Computed values

formula  symmetry  system  theory  remark  result
SnS₀.₅Te₀.₅  Pnma, no. 62  disordered solid solution  HSE06 hybrid DFT  -  theoretical E_g 1.07 eV
zirconium dioxide  P4₂/nmc, no. 137  Co interstitial  HSE06 hybrid DFT  further charges may be stable  E_ZPL (hole capture, initial charge +1) 3.29 eV; reorganization energy for hole capture by the q = +1 defect 0.96 eV; mean phonon energy ħω for hole capture at q = +1 60 meV; lower limit on the Huang–Rhys factor for hole capture by a center of charge +1 15.9; classical activation barrier to radiationless hole capture at a centre of charge +1 1.42 eV; peak emission energy E_em for hole capture at charge +1 (if radiative) 2.33 eV
Y₆WO₁₂  R3̄, no. 148  substitutional Mg on the Y site  r²SCAN with HSE06 band edges  further charges may be stable  emission linewidth at 300 K for electron capture by the 0 charge state 0.73 eV
Sr2Ge3O8  C2/m  As on Ge's site, site 2a at 0 0 0, in the growth that favours it most  r²SCAN with HSE06 band edges  -  formation energy with the Fermi level at midgap 0.12 eV
InSbSe₃(102) surface  Pnma, no. 62  Se termination above InSbSe, from the bulk band edges  r²SCAN+rVV10  -  E_vac − E_CBM 4.64 eV
silicon diselenide  P2₁/c, no. 14  substitutional Mn on the Si site, crystallographic site 4e, x/a = 0.34, y/b = 0.15, z/c = 0.72  r²SCAN+rVV10 with HSE06 band edges  -  (0/−) defect level above the top of the valence band 1.31 eV; (0/−) defect level below the bottom of the conduction band 1.78 eV; (−/2−) defect level above the top of the valence band 2.35 eV; (−/2−) defect level below the bottom of the conduction band 0.74 eV
Bi₆WO₁₂  R3̄, no. 148  substitutional Sn on the Bi site  r²SCAN+rVV10 with HSE06 band edges  -  (+/−) defect level above the top of the valence band 2.14 eV; (+/−) defect level below the bottom of the conduction band 1.19 eV
Zr₂(PO₄)₂(SeO₄)  Cc, no. 9  (001) surface, O termination above Zr, from the bulk band edges  HSE06 hybrid DFT  -  VBM depth below vacuum 9.10 eV
LiCa₇Ge₃H₃  Pnma, no. 62  Ca monovacancy, position 8d, fractional coordinates 0.09, 0.11, 0.94, growth limit with the lowest E_form for this defect  r²SCAN with HSE06 band edges  further charges may be stable  defect formation energy ΔH_D,q (q = -1, E_F = E_V) 2.08 eV; defect formation energy ΔH_D,q (q = -2, E_F = E_V) 2.32 eV
Ba₂B₄Se₁₃  P2₁/c, no. 14  substitutional I on the Se site, crystallographic site 4e, x/a = 0.46, y/b = 0.23, z/c = 0.94  HSE06 hybrid DFT  -  (+/0) defect level above the top of the valence band 0.84 eV; (+/0) defect level below the bottom of the conduction band 1.41 eV; (0/−) defect level above the top of the valence band 1.00 eV; (0/−) defect level below the bottom of the conduction band 1.25 eV
baddeleyite-type hafnia  -  substitutional Mg on the Hf site complexed with a Li interstitial  r2SCAN meta-GGA  -  pair binding energy for Mg_Hf[2−] + Liᵢ[+] → (Mg_Hf–Liᵢ)[−] (positive means attraction) 1.22 eV
thortveitite-type scandium pyrogermanate  C2/m, no. 12  O monovacancy, crystallographic site 2c, frac. coords. [0, 0, 0.5]  HSE06 hybrid DFT  The perfect crystal gains by a distortion that a defect or a carrier set off in another calculation, so it is probably unstable at 0 K, and these numbers are for the undistorted form  (2+/0) defect level above the top of the valence band 3.17 eV; (2+/0) defect level below the bottom of the conduction band 3.17 eV
NiPtF₆(011̄2) surface  R3̄, no. 148  half a plane of F termination above 2 F and NiPt, from the bulk band edges  r²SCAN+U  -  E_vac − E_CBM 6.21 eV
Sb₂TeSe₅(010) surface  Cmcm, no. 63  2 Se termination above 2 Se and 2 Sb  r²SCAN+rVV10  -  mean of the two principal surface stresses (tension positive) -0.1 N/m
Zr6FeSb2  P-62m  neutral Zr vacancy, site 3g at 0.76 0 0.5, Zr-rich  r2SCAN meta-GGA  -  unrelaxed E_form 3.03 eV; net magnetic moment change Δμ 1.5 μB
Ge₂SeS  Pmc2₁, no. 26  neutral S monovacancy, S-rich limit  r²SCAN+rVV10  -  E_form 2.54 eV
2H-molybdenum diselenide  -  substitutional As on the Se site  r²SCAN+rVV10 with HSE06 band edges  -  (0/−) defect level above the top of the valence band 0.08 eV; (0/−) defect level below the bottom of the conduction band 1.31 eV
CoSbS₃  Pnma, no. 62  substitutional Cl on the S site, crystallographic site 4c, frac. coords. [0.18, 0.25, 0.49]  HSE06 hybrid DFT  -  (+/0) defect level above the top of the valence band 0.82 eV; (+/0) defect level below the bottom of the conduction band 0.23 eV
Pr5Si2O8(SeO3)3F  P-1  interstitial H  r²SCAN with HSE06 band edges  -  unpaired-spin count for q = +1 0.00; unpaired-spin count for q = 0 1; unpaired-spin count for q = -1 0.00
SrRu₂Ge₂(103) surface  I4/mmm, no. 139  Ru termination above Ge  r2SCAN meta-GGA  -  mean of the two principal surface stresses (tension positive) 1.0 N/m
Ag3SiSe4  I-42m  (001) surface, ending in half a plane of Ag over 2 Se  r²SCAN+rVV10  -  mean of the two principal surface stresses (tension positive) 0.2 N/m
MoNBr₃  P1̄, no. 2  -  r²SCAN+rVV10  -  E_exf per unit area 12.8 meV/Å^2; exfoliation energy per atom 48 meV per atom; monolayer E_vac − E_VBM 7.24 eV; monolayer electron affinity 5.84 eV
silicon  -  Al–vacancy pair moving on the Si sublattice, net charge 0, unpaired electrons: 1  r2SCAN meta-GGA  this method missed its lab check  3D migration barrier 1.59 eV
Ge₃Si(100) surface  P4̄m2, no. 115  GeSi termination above 2 Ge, from the bulk band edges  r2SCAN meta-GGA  -  E_vac − E_CBM 4.38 eV
Mg2Si  Pnma  Mg and Si on each other's sites, charge: 0  r2SCAN meta-GGA  -  formation energy of a close antisite pair 2.12 eV
SrCaNF  R3m, no. 160  N monovacancy, optimal growth conditions for forming the defect  r²SCAN with HSE06 band edges  further charges may be stable  defect formation energy ΔH_D,q (q = +3, E_F = E_V) -2.40 eV; defect formation energy ΔH_D,q (q = +2, E_F = E_V) -2.05 eV; defect formation energy ΔH_D,q (q = +1, E_F = E_V) -0.52 eV; defect formation energy ΔH_D,q (q = 0, E_F = E_V) 2.32 eV
double perovskite Ba₂ZnMoO₆  -  Ba monovacancy, optimal growth conditions for forming the defect  r²SCAN with HSE06 band edges  further charges may be stable  formation energy with the Fermi level at midgap 2.93 eV
rock salt barium telluride  Fm3̄m, no. 225  substitutional K on the Ba site  r²SCAN+rVV10 with HSE06 band edges  further charges may be stable  (0/−) defect level above the top of the valence band 0.20 eV; (0/−) defect level below the bottom of the conduction band 2.10 eV
silicon nitride  -  interstitial Fe diffusion, β-phase, singly positive, unpaired electrons: 3  r2SCAN meta-GGA  this method missed its lab check  migration barrier along [0 0 1] 0.54 eV
Bi3GeS6  Cmc21  -  r²SCAN+rVV10  -  formation energy -0.33 eV per atom
Ba₂Ge₂Te₅(100) surface  Pna2₁, no. 33  Te termination above Ge and Te, from the bulk band edges  HSE06 hybrid DFT  -  VBM depth below vacuum 5.24 eV
BiMg₂O₂(PO₄)  Pnma, no. 62  O monovacancy, 8d site (0.0, 0.5, 0.83)  r²SCAN with HSE06 band edges  further charges may be stable  E_ZPL (hole capture, initial charge 0) 2.64 eV; reorganization energy for hole capture by the q = 0 defect 1.15 eV; mean phonon energy ħω for hole capture at q = 0 43 meV; classical activation barrier to radiationless hole capture at a centre of charge 0 0.48 eV; peak emission energy E_em for hole capture at charge 0 (if radiative) 1.49 eV; emission FWHM at 300 K for hole capture in charge state 0 0.64 eV